DFT results

Compound; Space group; Case; Theory; Remark; Result
ordered Ge0.75Si0.25; P63mc, #186; -0.8% biaxial strain in the (0001) plane; PBEsol; -; "strain energy per atom 1.717 meV atom⁻¹; ⟨σ∥⟩ (tension positive) -1.541 GPa"
ScGa2AlO6; Cm, #8; +1.5% biaxial strain in the (001) plane; LDA; -; "strain energy per atom 4.779 meV atom⁻¹; ⟨σ∥⟩ (tension positive) 4.897 GPa"
W2MoSi6; C222, #21; -0.5% biaxial strain in the (001) plane; PBEsol; -; "strain energy per atom 0.931 meV atom⁻¹; ⟨σ∥⟩ (tension positive) -2.275 GPa"
CsCl-type cesium hydride; Pm-3m, #221; +2.25% shear strain between [110] and [001]; LDA; -; "strain energy per atom 0.384 meV atom⁻¹; shear stress component 0.228 GPa"
defect chalcopyrite zinc indium selenide; -; +2% biaxial strain in the (001) plane; PET-OMAD-S (machine-learned potential); -; "strain energy per atom 2.929 meV atom⁻¹; ⟨σ∥⟩ (tension positive) 0.867 GPa"
CoNi3Si8; Cmmm, #65; +3% biaxial strain in the (001) plane, other dimensions held; GFN1-xTB (tight binding); -; "strain energy per atom 16.86 meV atom⁻¹; ⟨σ∥⟩ (tension positive) 5.694 GPa"
ordered BaZr0.5Ti0.5O3; P4/mmm, #123; +2% uniaxial strain along [110]; PBEsol; -; "strain energy per atom 4.216 meV atom⁻¹; tension-positive uniaxial stress 5.029 GPa"
CuAlTi2O6; R3, #146; -2.25% biaxial strain in the (0001) plane, other dimensions held; PET-MAD-S 1.6 (machine-learned potential); -; "strain energy per atom 18.06 meV atom⁻¹; ⟨σ∥⟩ (tension positive) -13.64 GPa"
BaAg2SnSe4; I222; -1.5% uniaxial strain along [001]; PBEsol; -; "strain energy per atom 0.653 meV atom⁻¹; tension-positive uniaxial stress -0.487 GPa"
La2Mn3Ir3Ge4; P2/m, #10; -1.5% biaxial strain in the (001) plane; PBEsol; doubtful; strain energy per atom 6.720 meV atom⁻¹
CoPdNi; P3m1; -3% biaxial strain in the (11-20) plane; SevenNet-0 (machine-learned potential); -; "strain energy per atom 22.85 meV atom⁻¹; ⟨σ∥⟩ (tension positive) -9.635 GPa"
ordered Ge0.5Si2.5N4; Pm, #6; -1.5% biaxial strain in the (010) plane; PBEsol; -; "strain energy per atom 8.009 meV atom⁻¹; ⟨σ∥⟩ (tension positive) -7.946 GPa"